According to PBEsol on r2SCAN geometries, Ti replacing Os at the I<sub>2</sub> fault, (0001) plane, in osmium [#194] (remark: not checked against measurements) has an E<sub>seg</sub> at the site nearest the fault plane, negative for binding of -0.270 eV.
At the rev-vdW-DF2 level, Si-terminated C49-TiSi<sub>2</sub>(021) with one Ti atom 1.3 Å below the surface replaced by Al (axes a < c < b, Al relaxes off the site) (remark: this method missed its lab check on pure metals; the real surface would probably be partly covered by its own adatoms; reference state: metastable, as a structure with a displaced host atom lies lower) shows an energy of segregation from the corresponding site 4.5 Å deep to this site (negative if favorable) of -1.21 eV.
According to r²SCAN, Fe_Nb at the (112) CTB in niobium metal [#229] (after sliding sideways from the ideal structure) (remark: not checked against measurements) has an E<sub>seg</sub> at the site nearest the fault plane, negative for binding of -0.019 eV.
At the PBEsol on rescaled r2SCAN geometries (VASP) level, S_Si at the (111) CTB in silicon [#227] (charge 0) (remark: not checked against measurements) shows an E<sub>seg</sub> at the site nearest the fault plane, negative for binding of 0.019 eV and a minimum segregation energy among sites near the fault, negative if attractive of -0.129 eV.
At the PBEsol on r2SCAN geometries level, Te replacing N at the I<sub>2</sub> fault, (0001) plane, in gallium(III) nitride [#186] (charge +1) (remark: not checked against measurements) shows a dopant segregation energy at the site closest to the fault plane, taken from the side of the polar fault with the lower dopant energy, negative values meaning segregation is favored of -0.005 eV and a minimum segregation energy over sites near the planar fault, for the side of the polar fault on which the defect has the lower energy, negative if bound to the fault of -0.030 eV.
According to r²SCAN, Zr on Ag's site at the top of the slip by 1/6[11-2] on (111) in Ag [Fm-3m] (remark: not checked against measurements) has an E<sub>seg</sub> at the site nearest the fault plane, negative for binding of 0.003 eV, a minimum segregation energy among sites near the fault, negative if attractive of 0.002 eV and a change in fault energy per 1% of sites, estimated for a dilute random solid solution of 1.1 mJ/m².
According to rev-vdW-DF2, In in place of one Co atom 0.7 Å below the Si-terminated CoSi2(111) surface (In relaxes off the site) (remark: this method missed its lab check on pure metals; the thin clean slab is slightly more stable with its upper planes slid; reference state: metastable, as a structure with a displaced host atom lies lower) has an energy of segregation from the corresponding site 3.8 Å deep to this site (negative if favorable) of -2.71 eV.
According to HSE06 on r2SCAN geometries, an interstitial helium atom at a (0001) single Shockley fault (1SSF) with (4,2) stacking in silicon carbide [#186] (6H polytype, Zhdanov numbers counted towards the Si face, charge 0) (remark: not checked against measurements) has a segregation energy at the most favorable site in or next to the fault (negative if bound) of 0.000 eV.
At the PBEsol on r2SCAN geometries level, substitutional Si on the Al sublattice at an anti-phase boundary on (112) in nickel monoaluminide [#221] (with a shift of 1/2[11-1]) (remark: not checked against measurements) shows an E<sub>seg</sub> at the site nearest the fault plane, negative for binding of -0.062 eV and a minimum segregation energy among sites near the fault, negative if attractive of -0.136 eV.
According to RPBE on r2SCAN geometries, interstitial O at the coherent twin boundary on (112) in Mo [Im-3m] (remark: not checked against measurements; the reference site may not be converged; may not be converged with the cell's size) has a defect–fault interaction energy at the energetically preferred fault site, negative if attractive of -1.366 eV.
According to PBEsol on rescaled r2SCAN geometries (VASP), substitutional Sn on the Ga site at the (111) intrinsic stacking fault in gallium(III) arsenide [#216] (charge +1) (remark: not checked against measurements; uncertain by about 0.005 eV from the potential step across the fault) has a dopant segregation energy at the site closest to the fault plane, taken from the side of the polar fault with the lower dopant energy, negative values meaning segregation is favored of -0.035 eV.
At the HSE06 on r2SCAN geometries level, interstitial Cu at the coherent twin boundary on (111) in GaSb [F-43m] (a rotation twin, charge +1) (remark: not checked against measurements) shows a minimum segregation energy over sites in the planar fault, for the side of the polar fault on which the defect has the lower energy, negative if bound to the fault of -0.030 eV.
According to PBEsol on r2SCAN geometries, C substituting for N at an IDB*-type inversion domain boundary on (10-10) in aluminum nitride [#186] (charge -1) (remark: not checked against measurements) has an E<sub>seg</sub> at the site nearest the fault plane, negative for binding of 0.061 eV and a minimum segregation energy among sites near the fault, negative if attractive of -0.028 eV.
At the RPBE on r2SCAN geometries level, Si substituting for Al at the unstable stacking fault for [001] slip on the (110) plane of ruthenium aluminide [#221] (remark: not checked against measurements; the straight path's top, though a path that relaxes sideways is lower) shows an E<sub>seg</sub> at the site nearest the fault plane, negative for binding of -0.238 eV.
At the r²SCAN level, Cr_Ru at the (10-11) CTB in ruthenium metal [#194] (remark: not checked against measurements) shows a segregation energy at the smaller site in the fault plane (negative = bound) of -0.216 eV.
According to r2SCAN+rVV10 on rescaled rev-vdW-DF2 geometries, Zn substituting for one Co atom at a depth of 0.1 Å in Co/Si-terminated CoSi(100) (remark: the same calculation in rev-vdW-DF2 missed its lab check on pure metals; the slab may have a lower magnetic state) has an energy of segregation from the corresponding site 4.3 Å deep to this site (negative if favorable) of -1.64 eV.
At the PBEsol on r2SCAN geometries level, Ge replacing Zr at the I<sub>2</sub> fault, (0001) plane, in zirconium [#194] (remark: not checked against measurements) shows an E<sub>seg</sub> at the site nearest the fault plane, negative for binding of -0.311 eV.
According to RPBE on r2SCAN geometries, Hf replacing Ti at the peak of the γ-surface path for a 1/2[1-10] displacement on (110) in titanium mononitride [#225] (remark: not checked against measurements) has an E<sub>seg</sub> at the site nearest the fault plane, negative for binding of 0.114 eV and a minimum segregation energy among sites near the fault, negative if attractive of 0.034 eV.
At the rev-vdW-DF2 level, Si in place of one Rh atom 0.5 Å below the Si-terminated MnP-type RhSi(011) surface (axes b < a < c, Si relaxes off the site) (remark: this method missed its lab check on pure metals; reference state: a whole plane shifted sideways, so it may depend on the slab's size) shows an energy of segregation from the corresponding site 3.3 Å deep to this site (negative if favorable) of -0.58 eV.
According to r2SCAN+rVV10 on rescaled rev-vdW-DF2 geometries, a single Zn-for-Ir substitution 0.8 Å under the terminating Si plane of IrSi(011) (axes b < a < c) (remark: the same calculation in rev-vdW-DF2 missed its lab check on pure metals; reference state: a whole plane shifted sideways, so it may depend on the slab's size) has an energy of segregation from the corresponding site 3.5 Å deep to this site (negative if favorable) of -0.34 eV.
According to PBEsol on rescaled r2SCAN geometries (VASP), interstitial He at the extrinsic stacking fault on (111) in Ge [Fd-3m] (charge 0) (remark: not checked against measurements) has a segregation energy at the most favorable site in or next to the fault (negative if bound) of -0.246 eV.
According to RPBE on r2SCAN geometries, S on Ir's site at the intrinsic stacking fault on (111) in Ir [Fm-3m] (remark: not checked against measurements; a lower structure may be missing) has an E<sub>seg</sub> at the site nearest the fault plane, negative for binding of -0.332 eV.
According to r²SCAN, V on Al's site at the top of the slip by 1/6[11-2] on (111) in Al [Fm-3m] (remark: not checked against measurements) has an E<sub>seg</sub> at the site nearest the fault plane, negative for binding of 0.086 eV, a minimum segregation energy among sites near the fault, negative if attractive of 0.001 eV and a change in fault energy per 1% of sites, estimated for a dilute random solid solution of 4.4 mJ/m².
According to RPBE on r2SCAN geometries, S on Rh's site at the intrinsic stacking fault on (111) in Rh [Fm-3m] (remark: not checked against measurements; a lower structure may be missing) has an E<sub>seg</sub> at the site nearest the fault plane, negative for binding of -0.145 eV.